We ran r²SCAN-L on orthorhombic CdB2O4 [Cccm] (remark: doubtful: it includes the strain energy of another functional's geometry) and found that its formation energy per atom is -2.03 eV per atom.
When RbIn2TiCl6 [R3] is calculated with PET-OMat-S (machine-learned potential), the formation energy per atom is -1.53 eV per atom.